clean (100) surface of MgO, surface Mg atom (bonded to 5 O, and to O of the adsorbate; 0.1 Å above the adsorbate-free surface's top heavy atom; one of 4 alike) beside intact adsorbed Si(OEt)4, surface coverage 0.71 nm⁻² | r2SCAN on r2SCAN+rVV10 geometries | ground-state partial charge on Mg from Bader analysis: 1.68 e | final-state Bader charge of Mg, including the core-hole charge: 2.29 e
Mo2N (space group I41/amd), Mg migration by the interstitial mechanism | DFT-r2SCAN | Bader atomic charge of magnesium in the transition-state configuration: 1.53 e | local magnetic moment on Mg in the transition state: 0 Bohr magnetons | transition-state relaxation volume: 17.4 Å3 | shortest Mg-N interatomic distance at the saddle point: 2.10 Å | shortest Mg-Mo interatomic distance at the saddle point: 2.27 Å
zirconium carbide (space group Fm-3m), magnesium diffusing by the vacancy mechanism, substitutional on the Zr site, paired with V_Zr | DFT-r2SCAN | Bader charge on Mg in the most stable configuration: 1.62 e | local magnetic moment on Mg in the most stable configuration: 0 Bohr magnetons | ground-state relaxation volume: -3.1 Å3 | d_min(Mg-C) in the lowest-energy configuration: 2.29 Å